DFT results

Task: estimate the AM05 result for K1 La1 O6 Ti1 Zr1 (I-4, no. 82).
Answer: hole mass (harmonic mean over directions) 1.241 m_e

Task: estimate the PBEsol result for La1 Lu1 O8 Ta2 (P2, no. 3) (remark: doubtful).
Answer: hole mass (harmonic mean over directions) 2.423 m_e

Task: estimate the LDA result for ordered GaSe0.5S0.5 (C2/m, no. 12).
Answer: hole mass (harmonic mean over directions) 0.294 m_e

Task: estimate the PBE result for ordered Cs2Hf0.5Zr0.5I4Br2 (C2/m, no. 12) (remark: doubtful).
Answer: hole mass (harmonic mean over directions) 0.771 m_e

Task: estimate the LDA result for Cl2 La1 N2 Nb1 (R3m, no. 160).
Answer: hole mass (harmonic mean over directions) 2.938 m_e

Q: What does PBEsol give for InGaAl4N6 (Cm) (remark: doubtful)?
A: The hole mass (harmonic mean over directions) is 0.765 m_e.

Task: estimate the r2SCAN result for a 2D sheet of rhombohedral chromium(III) chloride (1 layer).
Answer: hole mass (harmonic mean over directions) 3.024 m_e and largest spin moment on one atom 2.956 μB

Task: estimate the r²SCAN+D3(BJ) result for a 2D sheet of S1 Se5 Sn3 (Cm, no. 8) (4 layers).
Answer: hole mass (harmonic mean over directions) 0.412 m_e